DFT results

SevenNet-0 (machine-learned potential) predicts that ZnIr2Si in P4/mmm, no. 123 has a G_VRH of 47.52 GPa, an isotropic Young's modulus in the Voigt–Reuss–Hill (VRH) scheme of 135.1 GPa, an elastic modulus C11 of 336.9 GPa, an elastic modulus C12 of 226.2 GPa, an elastic modulus C13 of 273.4 GPa and an elastic modulus C33 of 393.7 GPa. PET-MAD-S 1.6 (machine-learned potential) predicts that AuK2H in R-3m, no. 166 has a G_VRH of 8.83 GPa, an isotropic Young's modulus in the Voigt–Reuss–Hill (VRH) scheme of 21.79 GPa, an elastic modulus C11 of 21.27 GPa, an elastic modulus C12 of 6.96 GPa, an elastic modulus C13 of 10.26 GPa and an elastic modulus C33 of 27.92 GPa. PET-OMAD-S (machine-learned potential) gives Cd3Nb in Pm-3m, no. 221 a G_VRH of 53.16 GPa, an isotropic Young's modulus in the Voigt–Reuss–Hill (VRH) scheme of 137.1 GPa, an elastic modulus C11 of 159.0 GPa, an elastic modulus C12 of 82.83 GPa, an elastic modulus C44 of 66.49 GPa and a Hill-averaged Poisson ratio of 0.289. PET-MAD-S 1.6 (machine-learned potential) gives Pt3SrP in P4mm, no. 99 a G_VRH of 54.62 GPa, an isotropic Young's modulus in the Voigt–Reuss–Hill (VRH) scheme of 144.4 GPa, an elastic modulus C11 of 190.5 GPa, an elastic modulus C12 of 84.26 GPa, an elastic modulus C13 of 111.4 GPa and an elastic modulus C33 of 234.7 GPa.